transition-state theory on rev-vdW-DF2//r2SCAN+rVV10 gives the reaction NH3(g) + H* → NH2* + H2(g) (exchange with a surface group; the molecule's H atom bonds to the surface group's H atom, and the rest of the molecule stays on the surface) at a surface Ga atom on GaN (0001) face covered with adsorbed hydrogen (H on three top atoms in four, 1.05 nm² cell) (remark: not checked against measurements) a log10 r (r in s⁻¹ per free site), from the gas phase at 1 Torr and 700 °C of 4.6, a log10 r (r in s⁻¹ per free site), from the gas phase at 1 Torr and 900 °C of 4.6, a log10 r (r in s⁻¹ per free site), from the gas phase at 1 Torr and 1100 °C of 4.6, a log10 of the rate constant in s⁻¹ from the adsorbed state at 700 °C of 6.3, a log10 of the rate constant in s⁻¹ from the adsorbed state at 900 °C of 7.6 and a log10 of the rate constant in s⁻¹ from the adsorbed state at 1100 °C of 8.6.